At the r2SCAN meta-GGA level, Mn at the coincidence interface of Cu(111) with Ta-terminated rock-salt TaN(111) (one solute atom per 0.72 nm², matched at 13:9 surface cells, rotated by 13.9°, TaN strained by -2.3% and -2.3%) (remark: not checked against measurements; an idealized interface, with no sites tried inside the TaN; the partner has distorted; the conductor would break within itself first) shows a free-surface segregation energy from a substitutional site in bulk Cu (negative if bound) (solute on the Cu fracture surface) of -0.12 eV.
At the r2SCAN meta-GGA level, V segregated at the Σ3 (112)[1-10] symmetric tilt grain boundary in fcc Cu (one impurity atom per 0.63 nm²) (remark: not checked against measurements) shows a free-surface segregation energy from a substitutional site in bulk Cu (negative if bound) (solute left where the cleavage finds it) of 0.07 eV.